Computed values

Crystal, Case, Functional, Remark, Average cation charge from Bader analysis in cation layer 13 [e], Average cation charge from Bader analysis in cation layer 14 [e], Average cation charge from Bader analysis in cation layer 15 [e], Average cation charge from Bader analysis in cation layer 16 [e]
short-circuited Al(001)/PbZr0.5Ti0.5O3(001)/Al(001) capacitor with a tetragonal P4mm film, "16 cation planes thick, ending in (Zr,Ti)O2 below and PbO above, ordered alloy, fcc Al strained to fit the film, abrupt single-domain model, polarized toward the top interface, planes counted from the interface that the polarization points away from", r2SCAN+rVV10, not checked against measurements; an electrode reconstructed, 2.45, 1.39, 2.47, 0.50